* LiPd2H (space group Fd-3m): MACE-MPA-0 (machine-learned potential) lowest optical-branch frequency at the BZ center (negative for an imaginary mode) -100.6 1/cm
* MgScAgNi (space group F-43m): HSE06 hybrid DFT lowest optical-branch frequency at the BZ center (negative for an imaginary mode) 84.86 1/cm